Computed values

Formula & Space group & System & Functional & Remark & Result \\
\hline
rutile GeO2 & P42/mnm & +1% uniaxial strain along [100], other dimensions held & DFT (r2SCAN) & - & E(ε) − E(0) 0.617 meV/atom; σ (uniaxial, tension positive) 3.285 GPa \\
C13H10N4O5 & C2 & +3% biaxial strain in the (010) plane & r²SCAN+D3(BJ)-ATM & - & E(ε) − E(0) 1.398 meV/atom; average in-plane stress (tensile positive) 0.673 GPa \\
scrutinyite (lead dioxide) & - & ε_[100] = -2.4%, uniaxial & DFT (LDA) & doubtful: it relaxed to a cell whose proportions differ from the given one's by over 8% & E(ε) − E(0) 3.993 meV/atom; σ (uniaxial, tension positive) -3.700 GPa \\
Al4 Ga4 Se7 Te1 & P3m1 & +0.75% biaxial strain parallel to (0001) & PET-MAD-S 1.6+D3(BJ) (machine-learned potential) & - & E(ε) − E(0) 1.012 meV/atom; average in-plane stress (tensile positive) 0.843 GPa \\
Ba2 Cu1 O6 Os1 & I4/m & -4.5% biaxial (001) strain at constant perpendicular cell length & DFT (PBEsol) & doubtful & E(ε) − E(0) 57.60 meV/atom \\
Sr2Ni2SnSi3 & Cm & +1.5% uniaxial strain along [100] & MACE-MPA-0 (machine-learned potential) & - & E(ε) − E(0) 1.407 meV/atom; σ (uniaxial, tension positive) 1.480 GPa \\
Al1 Ca4 Ni4 & C2/m & +1.5% biaxial strain parallel to (010) & DFT (r2SCAN) & - & E(ε) − E(0) 2.995 meV/atom; average in-plane stress (tensile positive) 1.488 GPa \\
Ir4 Sc1 Ti2 V2 Y1 & C222 & -3% biaxial strain parallel to (001) & MACE-MPA-0 (machine-learned potential) & doubtful: it relaxed to a cell whose proportions differ from the given one's by over 8% & E(ε) − E(0) 20.40 meV/atom; average in-plane stress (tensile positive) -5.909 GPa \\
RuO2 (ruthenium dioxide) & P42/mnm & shear strain of +4.5% between the [110] and [001] directions & GFN1-xTB (tight binding) & - & E(ε) − E(0) 4.919 meV/atom; shear stress component 3.296 GPa \\
RuO4 (ruthenium tetroxide) & C2/c & +2% biaxial strain parallel to (001) & PET-MAD-S 1.6+D3(BJ) (machine-learned potential) & - & E(ε) − E(0) 0.849 meV/atom; average in-plane stress (tensile positive) 0.372 GPa \\
Ni3 Sn4 & C2/m & ε_[100] = -3.6%, uniaxial & DFT (r2SCAN) & - & E(ε) − E(0) 11.94 meV/atom; σ (uniaxial, tension positive) -5.869 GPa \\
Ag2 Al4 Cu1 & R3m & -3% biaxial strain parallel to (0001) & hybrid DFT (HSE06) & doubtful & E(ε) − E(0) 17.10 meV/atom \\
La1 O4 Y2 & Cmcm & +1.5% biaxial (001) strain at constant perpendicular cell length & MACE-MPA-0 (machine-learned potential) & - & E(ε) − E(0) 6.198 meV/atom; average in-plane stress (tensile positive) 4.215 GPa \\
Ga2 S2 Te1 & I41md & ε_[100] = +1%, uniaxial & DFT (PBEsol) & - & E(ε) − E(0) 0.338 meV/atom; σ (uniaxial, tension positive) 0.529 GPa \\
Cu1 Fe1 Ir6 & P4/mmm & ε_[110] = -2.4%, uniaxial & PET-OMat-S (machine-learned potential) & - & E(ε) − E(0) 10.18 meV/atom; σ (uniaxial, tension positive) -10.42 GPa \\
Al3 Ga1 In1 Sb5 & R3m & -1.5% biaxial strain parallel to (0001) & PET-OMat-S (machine-learned potential) & - & E(ε) − E(0) 4.378 meV/atom; average in-plane stress (tensile positive) -1.538 GPa \\